Calculated properties

Calculations on PdAsO4 (C2/c) with r2SCAN yield a closest As–O contact distance of 1.69 angstrom and a closest Pd–O contact distance of 1.92 angstrom.
With r2SCAN, we obtain for monoclinic V4Mo5 (C2/m) a closest V–Mo contact distance of 2.63 angstrom and a Mo–Mo nearest-neighbor distance of 2.64 angstrom.
Calculations on K3InCr2Cl9 (P-3m1) with r2SCAN+U+rVV10 yield a closest Cr–Cl contact distance of 2.47 angstrom, a closest In–Cl contact distance of 2.62 angstrom and a closest K–Cl contact distance of 3.47 angstrom.
Calculations on K2CaHgSb2 (Ibam) with r2SCAN+rVV10 yield a closest Hg–Sb contact distance of 3.01 angstrom, a closest Ca–Sb contact distance of 3.10 angstrom and a closest K–Sb contact distance of 3.45 angstrom.
With r2SCAN, we obtain for tetragonal TiMn3Ir2Al2 (P-4m2) a closest Mn–Al contact distance of 2.58 angstrom, a Mn–Mn nearest-neighbor distance of 2.58 angstrom, a closest Ir–Al contact distance of 2.61 angstrom and a closest Ti–Ir contact distance of 2.61 angstrom.
Calculations on ZrIr5 (Cmmm) with r2SCAN yield an Ir–Ir nearest-neighbor distance of 2.69 angstrom and a closest Zr–Ir contact distance of 2.76 angstrom.
With r2SCAN+rVV10, we obtain for monoclinic Li3IBr2 (Cc) a closest Li–Br contact distance of 2.51 angstrom and a closest Li–I contact distance of 2.72 angstrom.
Calculations on Na3TlRh2O6 (C2/m) with r2SCAN yield a closest Rh–O contact distance of 2.08 angstrom, a closest Tl–O contact distance of 2.27 angstrom and a closest Na–O contact distance of 2.29 angstrom.
Calculations on monoclinic Sr3Ag4Al2 (C2/m) with r2SCAN yield a closest Ag–Al contact distance of 2.65 angstrom and a closest Sr–Ag contact distance of 3.21 angstrom.
Calculations on Sc4GaAl3 (R-3m) with r2SCAN yield a closest Sc–Ga contact distance of 2.87 angstrom and a closest Sc–Al contact distance of 2.88 angstrom.
With r2SCAN, we obtain for orthorhombic ScB12C2 (Imma) a B–B nearest-neighbor distance of 1.64 angstrom, a closest B–C contact distance of 1.64 angstrom and a closest Sc–C contact distance of 2.38 angstrom.
Calculations on Sc2CoGa8 (P4/mmm) with r2SCAN yield a closest Co–Ga contact distance of 2.42 angstrom, a Ga–Ga nearest-neighbor distance of 2.58 angstrom and a closest Sc–Ga contact distance of 2.86 angstrom.
With r2SCAN+rVV10, we obtain for triclinic C6H22CuN4O8 (P-1) a closest H–O contact distance of 0.98 angstrom, a closest N–H contact distance of 1.02 angstrom, a closest H–C contact distance of 1.09 angstrom, a closest C–O contact distance of 1.25 angstrom and a closest N–Cu contact distance of 2.01 angstrom.
With r2SCAN, we obtain for Mn6Si2B (P-62m) a closest Mn–B contact distance of 2.17 angstrom and a closest Mn–Si contact distance of 2.47 angstrom.
Calculations on tetragonal YAg2Sn2 (P4/nmm) with r2SCAN yield a closest Ag–Sn contact distance of 2.62 angstrom and a closest Y–Sn contact distance of 3.26 angstrom.
With r2SCAN, we obtain for tetragonal Ba2Sr2Mg (I4/mmm) a closest Ba–Mg contact distance of 3.75 angstrom and a Sr–Sr nearest-neighbor distance of 4.34 angstrom.